berndtite (SnS2) (P-3m1, no. 164) ((0001) plane strained biaxially by +1%) was studied in LDA (VWN), where its electron effective mass m* equals 0.36 m₀. Within DFT (r2SCAN), tetragonal AlGa2N3 (I-4m2, no. 119) is found to have an electron effective mass m* of 0.23 m₀. Within DFT (PBEsol), rhombohedral AlBN2 (R3m, no. 160) ((0001) plane strained biaxially by +1.5%) is found to have an electron effective mass m* of 0.40 m₀. rock-salt BaTe (+2% biaxial (001) strain at constant perpendicular cell length) was studied in revPBE (remark: doubtful), where its electron effective mass m* equals 0.29 m₀.